PbKP (P6<sub>3</sub>mc), C incorporated on the P sublattice, 12.5% C by r²SCAN → cell length a 4.135 Å, c-axis lattice parameter 12.36 Å, doped-site bond distance d<sub>avg</sub>, averaged over the 3 nearest neighbours 2.429 Å, change in average atomic volume -2.850 %
Y<sub>2</sub>La<sub>3</sub>Se<sub>6</sub> (C2/m), Te incorporated on the Se sublattice (next to 3 Y), 1 in 18 by r2SCAN+D3(BJ) → cell length a 7.287 Å, lattice constant b 4.207 Å, c-axis lattice parameter 20.63 Å, doped-site bond distance d<sub>avg</sub>, averaged over the 3 nearest neighbours 2.962 Å, change in average atomic volume 1.240 %
copper(II) metasilicate (Pmma), Pt incorporated on the Cu sublattice, 1 in 6 by r2SCAN+rVV10 (remark: not the ground state) → cell length a 8.611 Å, lattice constant b 2.853 Å, c-axis lattice parameter 4.705 Å, doped-site bond distance d<sub>avg</sub>, averaged over the 4 nearest neighbours 2.005 Å, change in average atomic volume 2.988 %
ordered Cd<sub>0.75</sub>Hg<sub>0.25</sub>Se<sub>0.25</sub>Te<sub>0.75</sub> (P1), Bi incorporated on the Cd sublattice (site 3 of 3), 1 in 12 by r²SCAN → cell length a 4.632 Å, lattice constant b 7.926 Å, c-axis lattice parameter 7.987 Å, doped-site bond distance d<sub>avg</sub>, averaged over the 4 nearest neighbours 2.987 Å, change in average atomic volume 2.541 %
ordered SrHf<sub>0.75</sub>Zr<sub>0.25</sub>O<sub>3</sub> (P-1), K incorporated on the Sr sublattice (site 2 of 2), 1 in 8 by r²SCAN → cell length a 5.796 Å, lattice constant b 5.812 Å, c-axis lattice parameter 8.194 Å, doped-site bond distance d<sub>avg</sub>, averaged over the 8 nearest neighbours 2.856 Å, change in average atomic volume 0.660 %
AgAlSe2 (P-4m2) by r²SCAN → cell length a 3.940 Å, c-axis lattice parameter 6.336 Å
Ca<sub>6</sub>Si<sub>2</sub>O (P2<sub>1</sub>/c), Cd incorporated on the Ca sublattice (site 1 of 3), 1 in 24 by HSE → cell length a 6.773 Å, lattice constant b 6.954 Å, c-axis lattice parameter 11.79 Å, mean dopant–nearest-neighbour distance 2.775 Å, change in average atomic volume 0.028 %
AlAu<sub>3</sub>Y<sub>4</sub> (Pmm2), Zn incorporated on the Au sublattice (site 1 of 3), 1 in 12 by r²SCAN → cell length a 3.778 Å, lattice constant b 4.571 Å, c-axis lattice parameter 11.15 Å, doped-site bond distance d<sub>avg</sub>, averaged over the 9 nearest neighbours 3.025 Å, change in average atomic volume -0.101 %
NbPt9Zn2 (P4/mmm) by r²SCAN → cell length a 3.931 Å, c-axis lattice parameter 11.68 Å
AgMoFr<sub>2</sub>Br<sub>6</sub> (Fm-3m), Cs incorporated on the Fr sublattice, 1 in 8 by r²SCAN → cell length a 10.97 Å, doped-site bond distance d<sub>avg</sub>, averaged over the 12 nearest neighbours 3.866 Å, change in average atomic volume -0.187 %
AuLaO<sub>3</sub> (P2<sub>1</sub>/m) by HSE → cell length a 3.980 Å, lattice constant b 6.586 Å, c-axis lattice parameter 6.182 Å, density 8.116 g/cm3, mean nearest-neighbour (NN) spacing 2.071 Å, lattice angle β of the conventional cell 104.2 deg
Nb2RuTe4, (110) film, about 11 Å thick (on the ordered crystal's own axes) by GGA-PBEsol → cell length a 6.674 Å, lattice constant b 7.245 Å, mean nearest-neighbour (NN) spacing 2.638 Å, vertical distance between the top and bottom atoms 9.512 Å